* pristine Si(001)(2×1), band of the antisymmetric C-H stretch of CH3 bonded to Si (2 modes per cell) at the reacting site after the step SiH3CH3(g) → SiH2CH3* + H* (at neighbouring atoms of two dimers in one row (bare Si and bare Ge)), cell area 2.4 nm²: rev-vdW-DF2 (remark: not checked against measurements; the product may have lower forms) infrared intensity (per cell, field normal to the surface) 1.1 km/mol
* α-cristobalite SiO2(101) with 4.9 single silanols per nm², band of the antisymmetric deformation of CH3 bonded to Si (4 modes per cell) at the reacting site after the step O-H* + SiMe3Cl → O-SiMe2Cl* + CH4, 1.6 nm² cell: rev-vdW-DF2 (remark: not checked against measurements; the product may have lower forms) infrared intensity (per cell, field normal to the surface) 8.4 km/mol